Calculated properties

We ran PBEsol on a perovskite cell of 8 SrTiO3 units with co-substitution of 6 Sr by Ca and 6 Ti by Zr (single stress-free SQS cell, P1, axes apc ≤ bpc ≤ cpc) (remark: the same calculation in r2SCAN+rVV10 missed its lab check; the perovskite cell's tilts and polarity may come from its cation order; the cell is polar, so this may be a frozen ferroelectric's response; omits the quantum motion that keeps real SrTiO3 non-polar) and found that its soft-mode frequency along a is 62 cm-1, its soft-mode frequency along b is 191 cm-1, its soft-mode frequency along c is 181 cm-1, its soft-mode share of the ionic permittivity along a is 0.40, its soft-mode share of the ionic permittivity along b is 0.09 and its soft-mode share of the ionic permittivity along c is 0.08.
We ran RPBE//r2SCAN+rVV10 on the reaction O-H* + Ta(NtBu)(NEt2)3 → O-Ta(NtBu)(NEt2)2* + HNEt2 (first ligand exchange) on amorphous HfO2 with 6.7 OH per nm² (1.19 nm² cell) (remark: not checked against measurements; one patch of a glass that a learned potential made) and found that its adsorption energy before reaction (negative if bound) is 1.27 eV and its reaction energy (from the separated reactants to the separated products, at the best site found) is -0.47 eV.